{"compound": "a-SiO2 with OH coverage of 4.1 nm⁻²", "system": "C atom (in C8H20HfO4; bonded to 2 H, O and C; C-O 1.45 Å, C-C 1.51 Å) of reacted Hf(OEt)4 (split into C6H15HfO3 (on O) and C2H5O (on Si)), θ = 0.34 nm⁻²", "method": "r²SCAN ΔSCF on r²SCAN+rVV10 geometries", "remark": "not checked against measurements; one small patch, and a learned potential made the glass; the surface is metastable, as it has a lower form; other products may be lower", "core-level C 1s binding-energy shift (relative to C bonded to 2 H, O and C in gaseous Hf(OEt)4) [eV]": 0.35}